Calculated properties

With harmonic transition-state theory on optB88-vdW//rev-vdW-DF2, we obtain for the reaction Si2H6* → 2 SiH3* on Rh(111) precovered with 2.5 Me-amd per nm² (1.57 nm² cell, Me-amd: N,N'-dimethylacetamidinate) (remark: the same calculation in rev-vdW-DF2 missed its lab check on clean surfaces' barriers; the path may rise further; only an estimate, as no saddle converged; further bonds break past the saddle) a log10 of the reactive sticking probability at 300 °C, assuming no blocking by the layer of -0.7.
Calculations on Ir(acac)(CO)₂(a) → Ir(CO)₂(a) + acac(a) on Al-covered Ir(111), 11.2 Al per nm² (1.61 nm² cell, acac: acetylacetonate) with harmonic transition-state theory on r2SCAN+rVV10//rev-vdW-DF2 (remark: the same calculation in rev-vdW-DF2 missed its lab check on clean surfaces' barriers; the surface itself rearranges; the layer rearranges into a higher form than its reference, and a lower one may exist; the search may have missed a lower arrangement of the layer; no saddle was found on the path; may be too fast, as any rise to the separated fragments isn't counted) yield a log10 of the reaction probability per gas-surface collision at 300 °C of 0.0.